{"compound": "amorphous SiO2 surface bearing 4.1 OH groups per nm²", "system": "reaction O-H* + (O)2SiCl2* → (O)3SiCl* + HCl (later ligand exchange; following O-H* + SiCl4 → O-SiCl3* + HCl and then O-H* + O-SiCl3* → (O)2SiCl2* + HCl; the grafted Si is bonded to two O of the surface), slab model with a 1.45 nm² lateral cell", "method": "transition-state theory on rev-vdW-DF2//r²SCAN+rVV10", "remark": "r2SCAN+rVV10 missed its lab check on barriers; a higher saddle may lie on the way; may be largely strain; one patch of a glass that a learned potential made", "log10[k(100 °C)/s⁻¹]": -12.1, "log10[k(200 °C)/s⁻¹]": -7.0, "log10[k(300 °C)/s⁻¹]": -3.7, "log10[k(400 °C)/s⁻¹]": -1.3}
{"compound": "H-terminated Si(001)-(2×1)", "system": "reaction SnCl2(g) + H* → SnHCl2* (insertion in a surface bond) at a surface Si atom, simulation box cross-sectional area: 2.36 nm2", "method": "transition-state theory on r²SCAN+rVV10", "remark": "not checked against measurements", "log10 surface reaction rate constant (s⁻¹, from the adsorbed state, 800 °C)": 6.0, "log10 surface reaction rate constant (s⁻¹, from the adsorbed state, 1000 °C)": 7.1}
{"compound": "Si(001) 2×1 surface with the first layer replaced by Ge, without co-adsorbates", "system": "reaction H* + H* → H2(g) (recombinative desorption) at neighbouring atoms of two dimers in one row (Ge-H and Ge-H), slab model with a 2.36 nm² lateral cell", "method": "transition-state theory on RPBE//r²SCAN+rVV10", "remark": "r2SCAN+rVV10 missed its lab check on barriers; a state with two lone dangling bonds may have a lower, spin-polarized form", "log₁₀ of the first-order rate constant for crossing the barrier from the start of the path, in s⁻¹, at 400 °C": 4.0, "log₁₀ of the first-order rate constant for crossing the barrier from the start of the path, in s⁻¹, at 600 °C": 6.2, "log₁₀ of the first-order rate constant for crossing the barrier from the start of the path, in s⁻¹, at 800 °C": 7.5, "log₁₀ of the first-order rate constant for crossing the barrier from the start of the path, in s⁻¹, at 1000 °C": 8.4}